Computed values

Task: estimate the GLLB-SC result for B₆As₅N (No. 157).
Answer: orientationally averaged effective hole mass (harmonic average) 0.335 m_e

Task: estimate the EAM (force field) result for the Ni-Cu compound Ni₃Cu (No. 139) (remark: without LO-TO splitting).
Answer: top zone-centre optical mode 311 1/cm

Task: estimate the r²SCAN result for Sc₄Zn₃Si (scandium zinc silicide) (No. 166).
Answer: crystallographic density D_x 4.625 g/cm3, average nearest-neighbour interatomic distance 2.813 angstrom, cell parameter a 4.676 angstrom, unit-cell edge length c 22.98 angstrom and mean Si-site bond distance (CN = 14) 3.082 angstrom

Q: What does r²SCAN give for YPdP (yttrium palladium phosphide) (No. 216)?
A: The V/N is 20.2 Å^3/atom.